| formula | symmetry | method | density ρ [g/cm3] | decomposition energy (negative if stable) [meV atom⁻¹] |
|---|---|---|---|---|
| MgNiGe₂O₆ | C2/c, #15 | r²SCAN+U | 4.98 | 13 |